Calculated properties

HSE06 ΔSCF on r2SCAN+rVV10 geometries gives a C atom (in a molecule with no bond to the surface; bonded to 2 H and 2 C; one of 2 alike) of intact adsorbed tricarbonyl(1,3-cyclohexadiene)ruthenium on amorphous SiO2 with 4.1 OH per nm² (coverage 0.69 per nm²) (remark: not checked against measurements; one small patch, and a learned potential made the glass; the surface is metastable, as it has a lower form) a core-level C 1s binding-energy shift (relative to C bonded to 2 H and 2 C in gaseous Ru(chd)(CO)3) of -0.48 eV.
HSE06 ΔSCF on r2SCAN+rVV10 geometries predicts that a C atom (in C9H21O3Ti; bonded to H, O and 2 C; one of 3 alike) of the adsorbed product of the step O-H* + Ti(OiPr)4 → O-Ti(OiPr)3* + iPrOH on hydroxylated m-HfO₂(1̄11) with terminal and bridging OH coverages of 2.3 and 2.3 nm⁻² (coverage 0.76 per nm²) (remark: not checked against measurements; the product may have lower forms) has a core-level C 1s binding-energy shift (relative to C bonded to H, O and 2 C in gaseous Ti(OiPr)4) of -0.42 eV.
PBEsol ΔSCF on r2SCAN+rVV10 geometries gives a C atom (in C2H6N; bonded to 3 H and N; C-N 1.46 Å) of the adsorbed product of the step SiMe3(NMe2) → SiMe3* + NMe2* on O(2×2)/Ru(0001) surface with hcp-site O at 1/4 ML coverage (coverage 0.99 per nm²) (remark: not checked against measurements; the product may have lower forms) a C 1s binding energy plus the adsorbate-free surface's work function, minus the 1s binding energy of C bonded to 3 H and one N in gas-phase Me3SiNMe2 of -0.56 eV.